Simulation summary

| Compound | Symmetry | System | Method | Remark | Calculated E_gap [eV] | experimental value |
|---|---|---|---|---|---|---|
| Ti2N | P-3m1 | - | MS2 | - | 0.0 | - |
| ordered Sn0.75Si0.25O2 | Pmmm, orthorhombic | (010) in-plane biaxial strain of -2% | HSEsol | - | 2.9 | - |
| Al3As2Sb | P3m1, trigonal | - | PBE0 | - | 2.0 | - |
| sodium hexafluoroantimonate | Fm-3m, cubic | - | GW (G₀W₀@PBE) | - | 10.0 | - |
| YGaAl2N4 | C2/m, monoclinic | ε_[100] = -0.5%, uniaxial | HSE06@PBE | - | 3.1 | - |
| In2Ga3P3As2 | Cm, monoclinic | biaxially strained by -2.25% in the (100) plane, cell otherwise fixed | HSE06@PBE | - | 1.4 | - |
| AlB3P4 | P-43m, cubic | - | LDA | - | 0.8 | - |
| wurtzite ZnO | P63mc | - | PBEsol | - | 0.7 | band gap = 3.35 eV (hexagonal) |
| Sr2HfSnO6 | P4/mmm, tetragonal | - | PBE | - | 2.4 | - |
| MnCoSSe | P-6m2, hexagonal | - | PBE | doubtful | 0.0 | - |
| TiVRe | Imma, orthorhombic | - | PBEsol | - | 0.0 | - |
| GeSiO4 | Imm2 | - | r2SCAN | - | 4.9 | - |
| HfZrSi2O8 | I-4, tetragonal | - | HSE06@PBE | - | 6.4 | - |
| HfSnO4 | Cmmm | -2.25% biaxial strain in the (001) plane | HSE06@PBE | - | 4.4 | - |
| ordered AlP0.375As0.625 | Pm, monoclinic | ε_[001] = -1.2%, uniaxial | HSE06@PBE | - | 2.0 | - |
| cubic lead titanate | Pm-3m, cubic | Pmmm initial structure | revPBE | - | 1.6 | - |
| SnReS2Se2 | P3m1, trigonal | (0001) in-plane biaxial strain of +1% | PBE+D3(BJ) | - | 0.0 | - |
| Ni3Fe | R-3m, rhombohedral | (0001) in-plane biaxial strain of -2% | PBE | - | 0.0 | - |
| Si2CGe | P-4m2 | - | GFN1-xTB (tight binding) | - | 0.0 | - |
| KLiBi2O6 | R3m, rhombohedral | constrained to the KLiNb2O6 lattice | HSE06 | - | 0.0 | - |
| cadmium sulfide | P63mc, hexagonal | - | HSE06@PBE | - | 1.9 | CdS (zincblende, F-43m): band gap = 2.4 eV (300 K, direct) |
| Ge2SiN4 | P21/m, monoclinic | ε_[100] = -2%, uniaxial | HSE06@PBE | - | 4.2 | - |
| NiPdAl2 | P21/m, monoclinic | - | PBE | - | 0.0 | - |
| ordered Hf0.25Ti0.75O2 | Cm, monoclinic | - | GFN1-xTB (tight binding) | - | 2.0 | - |